Computed values

Ru (space group P63/mmc), C-O pair (interstitial C and interstitial O), 96-site supercell by PBEsol on rescaled r²SCAN geometries (remark: not checked against measurements; may not be converged with the cell's size; only an order of magnitude, with no vibrational entropy) => log10 of the equilibrium association constant K = [XY]/([X][Y]) in dilute solution at 100 °C (pair and free-solute concentrations per host atom) 1.1, log10 of the equilibrium association constant K = [XY]/([X][Y]) in dilute solution at 400 °C (pair and free-solute concentrations per host atom) 0.9
Mo (space group Im-3m, #229), B_i-O_i defect pair, 108-atom host supercell by PBEsol on rescaled r²SCAN geometries (remark: not checked against measurements; the interaction reaches far, so further shells and periodic images may matter; only an order of magnitude, with no vibrational entropy) => log10 of the equilibrium association constant K = [XY]/([X][Y]) in dilute solution at 100 °C (pair and free-solute concentrations per host atom) 7.5, log10 of the equilibrium association constant K = [XY]/([X][Y]) in dilute solution at 400 °C (pair and free-solute concentrations per host atom) 4.5